{"formula": "Al3Sc3C2O5", "sg": "P63/mmc", "xc": "HSE06 with spin-orbit coupling where it matters, at 300 K", "density of states effective mass for electrons mde with the HSE06 hybrid functional [m₀]": 2.08}
{"formula": "ZrSe2S", "sg": "P21/m", "case": "carriers: both", "xc": "HSE06 with spin-orbit coupling where it matters, at 300 K", "density of states effective mass for electrons mde with the HSE06 hybrid functional [m₀]": 0.82, "hole density-of-states effective mass (HSE06) [m₀]": 3.42}
{"formula": "spinel Al2CdO4", "sg": "Fd-3m", "xc": "hybrid DFT (HSE06)", "density of states effective mass for electrons mde with the HSE06 hybrid functional [m₀]": 0.34, "HSE06 conduction-band complexity factor": 1, "minimum eigenvalue of the electron effective mass tensor at the HSE06 level [m₀]": 0.35, "largest principal electron effective mass (HSE06) [m₀]": 0.35, "assured n-type complexity factor calculated with the HSE06 hybrid functional": 1, "assured conduction-band density of states effective mass at the HSE06 level [m₀]": 0.34}
{"formula": "arsenolite (As4O6)", "sg": "Fd-3m", "xc": "HSE06 with spin-orbit coupling where it matters, at 300 K", "density of states effective mass for electrons mde with the HSE06 hybrid functional [m₀]": 4.34}
{"formula": "Bi2O5Te", "sg": "P1", "case": "carriers: electrons", "xc": "HSE06 with spin-orbit coupling where it matters, at 300 K", "density of states effective mass for electrons mde with the HSE06 hybrid functional [m₀]": 0.93}
{"formula": "GeSiAs", "sg": "R-3m", "xc": "HSE06 with spin-orbit coupling where it matters, at 300 K", "density of states effective mass for electrons mde with the HSE06 hybrid functional [m₀]": 1.10}
{"formula": "SnHgF6", "sg": "R-3", "xc": "hybrid DFT (HSE06)", "density of states effective mass for electrons mde with the HSE06 hybrid functional [m₀]": 0.52, "HSE06 conduction-band complexity factor": 1, "minimum eigenvalue of the electron effective mass tensor at the HSE06 level [m₀]": 0.48, "largest principal electron effective mass (HSE06) [m₀]": 0.56, "assured n-type complexity factor calculated with the HSE06 hybrid functional": 1, "assured conduction-band density of states effective mass at the HSE06 level [m₀]": 0.52}
{"formula": "InSiPS", "sg": "P1", "xc": "HSE06 with spin-orbit coupling where it matters, at 300 K", "density of states effective mass for electrons mde with the HSE06 hybrid functional [m₀]": 0.84}
{"formula": "ZnInPS", "sg": "R3m", "xc": "HSE06 with spin-orbit coupling where it matters, at 300 K", "density of states effective mass for electrons mde with the HSE06 hybrid functional [m₀]": 0.16}
{"formula": "Be3Sn2P4Se", "sg": "P1", "xc": "HSE06 with spin-orbit coupling where it matters, at 300 K", "density of states effective mass for electrons mde with the HSE06 hybrid functional [m₀]": 0.87}
{"formula": "Sn5PoTe4", "sg": "R3m", "xc": "HSE06 with spin-orbit coupling where it matters, at 300 K", "density of states effective mass for electrons mde with the HSE06 hybrid functional [m₀]": 0.23}
{"formula": "wurtz-stannite HgCu2SiSe4", "xc": "HSE06 with spin-orbit coupling where it matters, at 300 K", "density of states effective mass for electrons mde with the HSE06 hybrid functional [m₀]": 0.12}
{"formula": "SnTiS3", "sg": "Pnma", "case": "carriers: electrons", "xc": "HSE06 with spin-orbit coupling where it matters, at 300 K", "density of states effective mass for electrons mde with the HSE06 hybrid functional [m₀]": 2.99}
{"formula": "GaZnPS", "sg": "R3m", "xc": "HSE06 with spin-orbit coupling where it matters, at 300 K", "density of states effective mass for electrons mde with the HSE06 hybrid functional [m₀]": 0.79}
{"formula": "ZrTeSe2", "sg": "Pnma", "case": "carriers: both", "xc": "HSE06 with spin-orbit coupling where it matters, at 300 K", "density of states effective mass for electrons mde with the HSE06 hybrid functional [m₀]": 1.47, "hole density-of-states effective mass (HSE06) [m₀]": 1.09}
{"formula": "ZnInNS", "sg": "P3m1", "xc": "HSE06 with spin-orbit coupling where it matters, at 300 K", "density of states effective mass for electrons mde with the HSE06 hybrid functional [m₀]": 0.12}
{"formula": "ScSbSe2S", "sg": "I4/m", "case": "carriers: electrons", "xc": "HSE06 with spin-orbit coupling where it matters, at 300 K", "density of states effective mass for electrons mde with the HSE06 hybrid functional [m₀]": 1.50}
{"formula": "Ag3Ge5P6", "sg": "I-43m", "case": "carriers: electrons", "xc": "HSE06 with spin-orbit coupling where it matters, at 300 K", "density of states effective mass for electrons mde with the HSE06 hybrid functional [m₀]": 0.70}
{"formula": "Zn2CuLuTe4", "sg": "R3m", "xc": "HSE06 with spin-orbit coupling where it matters, at 300 K", "density of states effective mass for electrons mde with the HSE06 hybrid functional [m₀]": 0.81}
{"formula": "AlHg2CuS4", "sg": "I-4", "xc": "HSE06 with spin-orbit coupling where it matters, at 300 K", "density of states effective mass for electrons mde with the HSE06 hybrid functional [m₀]": 0.16}
{"formula": "Y4C3", "sg": "I-43d", "xc": "HSE06 with spin-orbit coupling where it matters, at 300 K", "density of states effective mass for electrons mde with the HSE06 hybrid functional [m₀]": 0.71}